DFT results

With HSE06, we obtain for N hopping between interstitial positions in α-Al2O3 (path: the lowest for long-range travel, charge -3) (remark: not checked against measurements) a diffusion energy barrier of 2.46 eV, an activation volume for migration (positive when the barrier increases with pressure) of 1.8 Å³, a strain derivative of the migration barrier for biaxial strain in the (001) plane (tensile positive) of -1 meV/%, a minimum strain derivative of the migration barrier over orientations, uniaxial stress along [100] (tensile strain positive) of -65 meV/% and a highest change in migration barrier per unit tensile strain over all orientations, uniaxial stress along [100] of 98 meV/%.

Calculations on an Al interstitial in orthorhombic Al3Ni (No. 62) with PBEsol (remark: the same calculation in r2SCAN missed its lab check on diffusion in compounds; its lowest form is Al on Ni's site plus Ni interstitial) yield a migration barrier along c of 0.72 eV, a defect formation energy plus migration barrier along the c axis, stoichiometric crystal at 300 °C of 2.73 eV and a migration energy along c, referenced to the lowest-energy metastable state on the migration path of 0.32 eV.

With r2SCAN, we obtain for Li hopping between interstitial positions in cubic ZrN (No. 225) (remark: not checked against measurements) a migration barrier in all three dimensions of 1.42 eV and a solution energy at the highest saddle point, relative to bulk Li of 5.52 eV.

Calculations on a Cu interstitial in trigonal Cu2Al3 (No. 164) with PBEsol (remark: the same calculation in r2SCAN missed its lab check on diffusion in compounds; a lower path may exist) yield a migration barrier along c of 1.69 eV and a defect formation energy plus migration barrier along the c axis, stoichiometric crystal at 300 °C of 2.04 eV.

With PBEsol, we obtain for Al vacancy in Zr4Al3 (P6/mmm) (remark: the same calculation in r2SCAN missed its lab check on diffusion in compounds) a migration barrier in the basal plane of 1.04 eV and a Q⊥c (formation plus migration), stoichiometric crystal at 300 °C of 3.09 eV.

With r2SCAN, we obtain for diffusion of the N self-interstitial in bulk WC-type TaN (remark: not checked against measurements) an energy barrier for migration of 2.70 eV.

With PBEsol, we obtain for the Ni adatom on Ni-terminated δ-Ni2Si(100) (most stable termination, unreconstructed) (remark: the same calculation in r2SCAN missed its lab check on pure metals' adatoms; a lower path may exist) a migration barrier across [010] of 1.42 eV and an Ea of diffusion ⊥ [010], formation energy included, stoichiometric crystal at 300 °C of 1.86 eV.

Calculations on diffusion of the Si vacancy along the (114)[1-10] symmetric tilt grain boundary in C11b MoSi2 with PBEsol (remark: not checked against measurements) yield a migration barrier along [1-10] of 0.27 eV, a migration barrier along [22-1] of 2.50 eV, a migration barrier along the easiest direction, referenced to bulk of -0.31 eV and a migration barrier in the easiest direction minus the bulk's, plus the segregation energy of -2.87 eV.

With r2SCAN, we obtain for Al migration by the vacancy mechanism in Nb4N3 (I4/mmm) (on Nb's site, paired with a vacancy of Nb) (remark: not checked against measurements; activation energies built on it missed their lab check) an Em in the (001) plane of 3.53 eV, an Em (3D), upper bound of 4.19 eV and a maximum saddle-point energy of the dopant-moving jumps, with the lowest dopant–vacancy pair as zero of 1.75 eV.

Calculations on a single Ir vacancy on Si-terminated IrSi(011) (MnP type) (most stable termination, unreconstructed) with RPBE (remark: the same calculation in r2SCAN missed its lab check on pure metals' adatoms; the perfect crystal would probably distort at 0 K; a lower path may exist; the crystal distorts easily, so it may depend on the cell) yield a migration barrier along [100] of 1.84 eV and a migration barrier across [100] of 2.42 eV.

With RPBE, we obtain for an Al vacancy in tetragonal Re2Al (No. 139) (remark: the same calculation in r2SCAN missed its lab check on diffusion in compounds) a migration barrier in the basal plane of 2.96 eV and a Q⊥c (formation plus migration), stoichiometric crystal at 300 °C of 5.59 eV.

Calculations on a surface Y vacancy on Si/Y-terminated YSi(001) (CrB structure) (ideal truncation of the bulk crystal) with RPBE (remark: the same calculation in r2SCAN missed its lab check on pure metals' adatoms; this ideal face wouldn't be stable in equilibrium) yield a migration barrier along [100] of 1.67 eV and an effective diffusion barrier along [100], formation energy plus migration barrier, stoichiometric crystal at 300 °C of 2.61 eV.

Calculations on diffusion of the Al self-interstitial in bulk L12 Al3Sc with RPBE (remark: not checked against measurements) yield an energy barrier for migration of 0.05 eV.

With PBEsol, we obtain for Li migration by the interstitial mechanism in cubic Y2O3 (Ia-3) (path: the lowest for long-range travel, charge +1) (remark: not checked against measurements) a diffusion energy barrier of 0.77 eV, an activation volume for migration (positive when the barrier increases with pressure) of -2.6 Å³, a strain derivative of the migration barrier for biaxial strain in the (001) plane (tensile positive) of 24 meV/%, a minimum strain derivative of the migration barrier over orientations, uniaxial stress along [110] (tensile strain positive) of -2 meV/% and a highest change in migration barrier per unit tensile strain over all orientations, uniaxial stress along [110] of 21 meV/%.

With RPBE, we obtain for Ti(ads) on the FeB-type TiSi(100) surface (Si termination) (most stable termination, unreconstructed) (remark: the same calculation in r2SCAN missed its lab check on pure metals' adatoms; uses lower magnetic states in which it wasn't relaxed; this ideal face wouldn't be stable in equilibrium) a migration barrier along [010] of 1.33 eV.

Calculations on the Ni vacancy on Si-terminated fluorite NiSi2(311) (most stable termination, unreconstructed) with r2SCAN (remark: this method missed its lab check on pure metals' adatoms; its lowest form is Si vacancy plus Si on Ni's site; a lower path may exist; a lower form of the defect may exist; may depend on the cell's size; this ideal face wouldn't be stable in equilibrium) yield a migration barrier along [0-11] of 1.71 eV and a saddle-point energy Esp for jumps parallel to [0-11], measured from the unreconstructed defect of 1.14 eV.

Calculations on diffusion of the N_O-V_O complex in beta-Ga2O3 (No. 12) (path: the lowest for long-range travel along one line, charge -1) with r2SCAN (remark: not checked against measurements) yield a diffusion energy barrier of 3.92 eV.

Calculations on Ge hopping between interstitial positions in bixbyite In2O3 (path: the lowest for long-range travel, charge +4) with PBEsol (remark: depends on the cell's size; not checked against measurements) yield a diffusion energy barrier of 1.06 eV.

With optB86b-vdW on r²SCAN geometries, we obtain for Ru migration by the interstitial mechanism in WC (P-6m2) (remark: not checked against measurements) an Em in the (001) plane of 0.74 eV, an Em (3D), upper bound of 3.48 eV and a solution energy at the highest saddle point, relative to bulk Ru of 11.55 eV.

Calculations on Sn hopping between interstitial positions in tetragonal TiAlN2 (No. 141) (ordered alloy) with r2SCAN (remark: not checked against measurements; a lower, disordered structure isn't counted) yield a migration barrier in all three dimensions of 1.83 eV, a solution energy at the highest saddle point, relative to bulk Sn of 16.44 eV, a ΔE (true interstitial − most stable form, on a host atom's site) of 1.11 eV and an activation energy for migration as a true interstitial, with no stop on a host atom's site of 1.06 eV.

Calculations on vacancy-assisted Ni migration in cubic TaC (No. 225) (occupying the C lattice site, associated with a missing C atom) with HSE06 on r²SCAN geometries (remark: not checked against measurements; a hybrid on so coarse a k-mesh is unreliable in a metal; activation energies built on it missed their lab check) yield a migration barrier in all three dimensions of 2.86 eV.

Calculations on a single Rh adatom on the fcc Rh (311) surface (bigger slab supercell, 165 atomic sites, without reconstruction) with PBEsol (remark: the same calculation in r2SCAN missed its lab check) yield a migration barrier along [0-11] of 0.73 eV and a migration barrier across [0-11] of 1.58 eV.

Calculations on vacancy-assisted Zn migration in cubic RuAl (No. 221) (occupying the Ru lattice site, associated with a missing Ru atom) with optB86b-vdW on r²SCAN geometries (remark: not checked against measurements; an upper bound; activation energies built on it missed their lab check) yield a migration barrier in all three dimensions of 2.34 eV and a maximum saddle-point energy of the dopant-moving jumps, with the lowest dopant–vacancy pair as zero of 1.83 eV.

Calculations on diffusion of the interstitial H in bulk CsCl-type NiAl with RPBE (remark: not checked against measurements) yield an energy barrier for migration of 0.50 eV.

Calculations on C migration by the interstitial mechanism in MnP-type NiSi (Pnma) (path: the lowest for long-range travel along one line) with PBEsol (remark: not checked against measurements) yield a diffusion energy barrier of 0.92 eV.

With PBEsol on r²SCAN geometries, we obtain for vacancy-assisted Si migration in cubic TiC (No. 225) (occupying the Ti lattice site, associated with a missing Ti atom) (remark: not checked against measurements; an upper bound; a lower path may be missing; activation energies built on it missed their lab check) a migration barrier in all three dimensions of 4.97 eV and a maximum saddle-point energy of the dopant-moving jumps, with the lowest dopant–vacancy pair as zero of 4.02 eV.

Calculations on Zr migration by the interstitial mechanism in diamond cubic Si (Fd-3m) (path: the lowest for long-range travel, charge +1) with r2SCAN (remark: a change of spin could lower the barrier) yield a diffusion energy barrier of 2.49 eV.

With PBEsol, we obtain for a surface Si vacancy on Rh/Si-terminated RhSi(010) (MnP structure) (ideal truncation of the bulk crystal) (remark: the same calculation in r2SCAN missed its lab check on pure metals' adatoms; a lower path may exist) a migration barrier along [100] of 1.42 eV, an effective diffusion barrier along [100], formation energy plus migration barrier, stoichiometric crystal at 300 °C of 2.25 eV, a migration barrier across [100] of 1.46 eV and an Ea of diffusion ⊥ [100], formation energy included, stoichiometric crystal at 300 °C of 2.29 eV.

With r2SCAN, we obtain for C migration by the interstitial mechanism in monoclinic HfO2 (P21/c) (path: the lowest for long-range travel within one plane, charge -2) (remark: not checked against measurements) a diffusion energy barrier of 2.10 eV.

Calculations on Si hopping between interstitial positions in cubic WN (No. 221) with HSE06 on r²SCAN geometries (remark: not checked against measurements; a structure wasn't relaxed in its final electronic state; a hybrid on so coarse a k-mesh is unreliable in a metal) yield a migration barrier in all three dimensions of 7.77 eV.

With RPBE, we obtain for complex of one Al atom on an Ti site and one Ti vacancy in orthorhombic Al2Ti (No. 65) (a < b setting) (remark: the same calculation in r2SCAN missed its lab check on diffusion in compounds; may not be converged with the cell's size; uses lower magnetic states in which it wasn't relaxed) an activation energy for migration along [010] of 2.33 eV, an E_f + Em for diffusion along [010], stoichiometric crystal at 300 °C of 4.51 eV and an activation energy for b-axis migration, measured from the lowest-lying metastable configuration on the path of 2.24 eV.

Calculations on V_Al on the Al-terminated (111) surface of CsCl-type RhAl (most stable termination, unreconstructed) with PBEsol (remark: the same calculation in r2SCAN missed its lab check on pure metals' adatoms; this ideal face wouldn't be stable in equilibrium) yield a migration energy Em of 1.48 eV and a total activation energy of diffusion (E_form + E_mig), stoichiometric crystal at 300 °C of 2.18 eV.